DFT results

(H₃O)AsF₆ in P1̄, triclinic by r2SCAN+rVV10 → elastic tensor component C11 46.1 GPa, elastic tensor component C12 16.9 GPa, elastic tensor component C13 8.5 GPa, elastic tensor component C22 34.6 GPa, elastic tensor component C23 8.1 GPa, elastic tensor component C33 45.7 GPa
C₅H₆N₃Br in P1̄, triclinic by r2SCAN+rVV10 → elastic tensor component C45 0.2 GPa, elastic tensor component C46 -0.3 GPa, elastic tensor component C56 2.0 GPa
La₈RhAg₂ in C2/m, monoclinic by DFT-r2SCAN → average atomic basin volume of lanthanum from Bader analysis 29.6 Å3, average atomic basin volume of rhodium from Bader analysis 33.8 Å3, average atomic basin volume of silver from Bader analysis 34.5 Å3
La3Rh2Ga3 in P-62m by DFT-r2SCAN → ρλ along the worst axis 26.2 ×10⁻¹⁶ Ω m²
K₂GaI₃ in Immm, orthorhombic by DFT-HSE06 → theoretical band gap 3.5 eV
Hf₂CuZn in Fm3̄m, cubic by DFT-r2SCAN → unscreened intraband plasma energy 3.42 eV, lowest plasmon energy ħω_pl 14.48 eV, solar-weighted absorptance of an optically thick sample 47 %, fraction of daylight transmitted by a 10-nm-thick film 25 %, average interband dielectric loss factor ε″ over the 800–2500 nm band 27
C₁₀H₅F₅Fe in P2₁/m, monoclinic by r2SCAN+rVV10 → ΔH_f -0.4 eV atom⁻¹
La₃SnN₂ in Pmmn, orthorhombic by r2SCAN+rVV10 → Fermi-level DOS including spin-orbit effects 0.53 per eV per atom
La3Cr2AmV2O12 in P2 by r2SCAN+U → maximum spin moment within an atomic sphere 5.63 μB
CrPt₄CuGa₂ in P4/mmm, tetragonal by DFT-r2SCAN → average partial charge on chromium by Bader partitioning 1.04 e, average partial charge on platinum by Bader partitioning -0.75 e, average partial charge on copper by Bader partitioning 0.34 e, average partial charge on gallium by Bader partitioning 0.80 e
La₁₂ZrIn₃ in P4/mmm, tetragonal by DFT-r2SCAN → average partial charge on lanthanum by Bader partitioning 0.50 e, average partial charge on zirconium by Bader partitioning -0.94 e, average partial charge on indium by Bader partitioning -1.69 e
SnAs₃Te₆ in P2₁/m, monoclinic by r2SCAN+rVV10 → elastic tensor component C46 6.8 GPa
Tl2Zr(PO4)2 in P-3 by DFT-r2SCAN → m*_DOS (electrons) 2.2 m₀, conduction-band effective DOS at 300 K 8.1e+19 per cm³, energy offset of the second conduction band from the first 0.69 eV, hole effective mass m_h* 4.9 m₀, effective hole mass for density of states calculations 12 m₀, effective density of states in the valence band at 300 K 1.1e+21 per cm³
CsLiTiS₃ in Cmcm, orthorhombic by DFT-r2SCAN → electron mass parallel to the c-axis 0.43 m₀, electron effective mass m_e* along the a direction 0.85 m₀, m_e* along b 12 m₀
Ag₅SF₂ in Cm, monoclinic by DFT-r2SCAN → theoretical band gap 0.0 eV
Ta₇Nb₂Pd in P1̄, triclinic by DFT-r2SCAN → L* (CIELAB colour) 81, a* 3, b* 6, C*_ab 7